{"formula": "LiSr₃CdAsS₃", "sg": "R3m, No. 160", "xc": "r²SCAN", "bulk modulus [GPa]": 51}
{"formula": "Cs₂GaAlTe₄", "sg": "I-42m, No. 121", "xc": "r2SCAN+rVV10", "bulk modulus [GPa]": 21}
{"formula": "CaNb₂Ga₄", "sg": "I4/mmm, No. 139", "xc": "r²SCAN", "bulk modulus [GPa]": 108}
{"formula": "NaCaLa₄Pt₆As₆", "sg": "C2, No. 5", "xc": "r²SCAN", "bulk modulus [GPa]": 104}
{"formula": "Dy₃NiPd", "sg": "C2/m, No. 12", "xc": "r²SCAN", "bulk modulus [GPa]": 67}
{"formula": "RhIrGe₂", "sg": "Pmn2₁, No. 31", "xc": "LDA", "bulk modulus [GPa]": 193}
{"formula": "WNi₆In", "sg": "P-3m1, No. 164", "xc": "r²SCAN", "bulk modulus [GPa]": 211}
{"formula": "Cu₃TiTa₃O₁₁", "sg": "R-3c, No. 167", "xc": "r2SCAN+U", "bulk modulus [GPa]": 216}